First-principles data

orthorhombic intermetallic LaPd₂Zn₁₀ (Fmmm) by r²SCAN -> states at the Fermi level per eV per atom of its element (La 5d) 1.48, states at the Fermi level per eV per atom of its element (La 4f) 0.11, states at the Fermi level per eV per atom of its element (Pd 4d) 0.29, states at the Fermi level per eV per atom of its element (Zn 3d) 0.010
triclinic C₂H₁₄F₂Fe₂N₂O₁₀S₂ (P1̄) by HSE -> computed band gap 4.4 eV
tetragonal potassium palladium chloride (K₃PdCl₅) (P4/mbm) by r2SCAN+rVV10 -> distance to the next valence band 0.00 eV
Sc8CS3 (R-3m) by r²SCAN -> interband ε2 (0.5 eV) 52, interband ε2 (0.75 eV) 40, interband ε2 (1 eV) 23, interband ε2 (1.25 eV) 20, interband ε2 (1.5 eV) 17, interband ε2 (2 eV) 12
monoclinic thallium bismuth tungsten oxide (TlBiW₂O₈) (C2/c) by r²SCAN -> hole mass (along b) 0.97 m_e, hole mass (at 4° from c) 1.1 m_e, hole mass (at 4° from the normal to the bc plane) 7.2 m_e
Ba6IrAg3 (P21/c) by r²SCAN -> states at the Fermi level per eV per atom of its element (Ba 5d) 0.63, states at the Fermi level per eV per atom of its element (Ir 5d) 0.12, states at the Fermi level per eV per atom of its element (Ag 4d) 0.014
orthorhombic C₁₄H₁₆CuN₆S₂ (Cmc2₁) by HSE -> computed least direct gap 3.16 eV
monoclinic cesium strontium iodide (Cs₂SrI₄) (C2/m) by HSE -> computed band gap 4.5 eV
monoclinic scandium arsenide (Sc₅As₂) (C2/c) by r²SCAN -> magnetic moment 0.2 μB/atom
CsRbB2Cl8 (P-3) by HSE -> computed least direct gap 7.28 eV, computed band gap with spin-orbit coupling 7.25 eV
orthorhombic rhodium copper germanide (RhCuGe₂) (Pmc2₁) by r²SCAN -> absorption of a small sphere in water (400 to 700 nm) 13 μm²/μm³, absorption of a small sphere in water (700 to 1350 nm) 4.8 μm²/μm³
tetragonal scandium tantalum vanadium oxide (ScTaVO₆) (P4₂nm) by r2SCAN+U -> electron density of states mass 6.0 m_e, effective density of conduction states at 300 K 3.7e+20 per cm³, distance to the next conduction band of its spin 0.00 eV, distance to the conduction bottom of the other spin 0.69 eV, hole mass 6.5 m_e, hole density of states mass 10 m_e